Calculated properties

compound	symmetry	case	measured	functional	remark	result
Si(110)	-	5.8 Å film, hydrogen-capped	-	HSE	-	electron affinity 3.10 eV
K2PtS2	C2/m	Ga substituting for Pt, 1 in 7	-	LDA	-	substitution energy 1.06 eV
1T-SnSe2	P-3m1	sheet, 3 layers	bulk SnSe2 (CdI2 type, P-3m1): smallest direct gap 1.97 eV (single crystal, 77 K, allowed direct transitions, optical absorption edge)	HSE06@PBE	-	computed smallest direct gap 1.531 eV
InGa3Se4	P3m1	Sn substituting for In (site 2 of 2), 1 in 6	-	PBE+D3(BJ)	-	lattice constant a 3.843 Å; lattice constant c 32.14 Å; mean distance from the doped site to its 4 nearest neighbours 2.698 Å; change in volume per atom 0.310 %
AgAsBa(11-20)	P6<sub>3</sub>/mmc	6.8 Å film	-	WC	-	work function 3.36 eV
BiS<sub>3</sub>Sb	Cm	neutral S vacancy (next to 2 Sb), 30-atom cell	-	rev-vdW-DF2	-	computed widest gap near the Fermi level 0.298 eV; computed gap between filled and empty levels 0.245 eV
TiAl2	I41/amd	(001) surface, 6.0 Å film	-	LDA	-	mean distance to the nearest neighbour 2.692 Å; distance between the film's outermost nuclei 4.157 Å; shortest distance between two atoms 2.655 Å
In<sub>3</sub>N<sub>6</sub>Sc<sub>2</sub>Y(100)	C2/m	9.8 Å film	-	GGA-PBEsol	-	surface energy 2.16 J/m2
SrCo2As2	I4/mmm	(101) surface, 11.1 Å film	-	r²SCAN	-	density of states within about 0.2 eV of the Fermi level 0.763 states/eV per atom
CoFe<sub>4</sub>(110)	I4/m	4.5 Å film	-	GGA-PBE	-	mean distance to the nearest neighbour 2.422 Å; distance between the film's outermost nuclei 3.465 Å; shortest distance between two atoms 2.399 Å
AsCeNi(11-20)	P6<sub>3</sub>/mmc	8.1 Å film	-	GGA-PBEsol	-	largest spin moment on one atom 0.792 μB
CoFeNi	I4mm	substitutional Ga on the Fe site, 1 in 9	-	PET-OMat-S (machine-learned potential)	-	substitution energy -0.55 eV
zinc-blende GeSi(110)	F-43m	9.8 Å film, hydrogen-capped	-	GGA-PBE	-	electron affinity 3.35 eV
3R-NbSe<sub>2</sub>	R3m	ultrathin sheet, 2 layers	-	PBE+D3(BJ)	-	cleavage energy 0.63 J/m2
AgCuAl	I4mm	(100) surface, 7.9 Å film	-	r²SCAN	doubtful	density of states within about 0.2 eV of the Fermi level 0.278 states/eV per atom
As<sub>2</sub>B<sub>3</sub>Sb	Imm2	-	-	PET-OMat-S (machine-learned potential)	-	volume 15.4 Å³/atom